Computed values

r2SCAN ΔSCF on r2SCAN+rVV10 geometries run on bare Pt(111) surface, Ru atom (bonded to 4 O) of intact adsorbed RuO4, coverage 0.94 per nm² (remark: its lab check passed, but had no case like this; its calibration, in a metal, may not carry over; less sure for a transition metal in a compound) finished: core-level Ru 3d5/2 binding energy (from the Fermi level, calibrated to one measured line) = 282.82 eV